{"formula": "Cs₂AgTlCl₄F₂", "sg": "#139", "xc": "SevenNet-l3i5+D3(BJ) (machine-learned potential)", "remark": "doubtful: the cell and its end members may not have kept one structure", "enthalpy of mixing ΔH_mix from the Fm3̄m end members Cs₂AgTlF₆ and Cs₂AgTlCl₆ [meV per atom]": 32.82}